formula & symmetry & method & volume [Å³ per atom] \\
\hline
Ag$_{2}$TcCl$_{6}$ & R$\bar{3}$ & r²SCAN+rVV10 & 22.4 \\